First-principles data

At the r2SCAN level, NaAuSe2(0 1 0) [P21/c, monoclinic] (8.4 Å thick) shows an ionization energy of 4.94 eV.